Simulation summary

Compound & Space group & System & Functional & Remark & Result \\
\hline
ordered In$_{0.75}$Ga$_{0.25}$As & P3m1 & - & GGA-PBEsol & - & enthalpy of formation -0.19 eV per atom \\
Ni$_3$Ge$_2$ & Pmma & - & HSE & doubtful: it includes the strain energy of another functional's geometry & enthalpy of formation -0.31 eV per atom \\
β-V$_2$BaP$_4$O$_{14}$ & - & Cl substituting for O (site 5 of 7), site fraction 1/28 & DFT-LDA & doubtful: it includes the strain energy of another functional's geometry & ΔE$_{sub}$ 3.77 eV \\
Sc8C3Se3O & R-3m & neutral O interstitial, 30-atom cell & DFT-LDA & - & density of states N(E) averaged over approximately E$_F$ ± 0.4 eV 0.345 states/eV per atom \\
Pt$_2$Ti$_2$Mg & P4/mbm & - & HSE & - & density of states N(E) averaged over approximately E$_F$ ± 0.2 eV 0.388 states/eV per atom \\
Al$_2$GaCuRh$_2$Hf$_3$ & Amm2 & (010) slab, thickness t = 18.5 Å & r²SCAN & - & mean nearest-neighbour (NN) spacing 2.611 Å; extent of the slab's atomic coordinates along the surface normal 16.98 Å; shortest interatomic distance 2.492 Å \\
CoC$_4$N$_2$H$_4$Cl$_2$ & - & sheet & r²SCAN & - & largest local magnetic moment (spin contribution) 2.618 μ_B \\
NiCo$_3$Fe$_3$ & I4mm & - & r²SCAN & - & density of states N(E) averaged over approximately E$_F$ ± 0.2 eV 0.667 states/eV per atom; spin polarization near the Fermi level -58.91 %; largest local magnetic moment (spin contribution) 2.912 μ_B \\